bare RuAl(110), surface Ru atom (bonded to H, 6 Al and 4 Ru, and to Cl of the adsorbate; 0.1 Å above the adsorbate-free surface's top heavy atom) beside reacted HCl (split into Cl (on Al and Ru) and H (on Ru)), coverage 1.00 per nm² / r2SCAN+rVV10 (remark: other products may be lower) / d_Ru-H 1.78 Å / smallest bonded Ru–Al distance 2.55 Å / maximum Ru–Al bond length 2.68 Å / shortest Ru–Ru bond 2.90 Å / Ru-Ru bond length (max) 3.07 Å / substrate–adsorbate bond distance d(Ru–Cl) 2.50 Å